- α-cristobalite SiO2(101) surface with 4.9 single silanol groups/nm², reaction Ga-O-H* + SiH(NMe2)3 → Ga-O-SiH(NMe2)2* + HNMe2 (next cycle's ligand exchange; following O-H* + GaMe3 → O-GaMe2* + CH4 and then O-GaMe2* + H2O → O-GaMe(OH)* + CH4 and then O-GaMe(OH)* + H2O → O-Ga(OH)2* + CH4; the grafted Ga is bonded to one O and one OH of the surface), cell area 1.63 nm²: HSE06-D3(BJ)//r2SCAN+rVV10 (remark: not checked against measurements; includes a rearrangement of the surface; the starting surface has a lower form) adsorption energy before reaction (negative if bound) -1.29 eV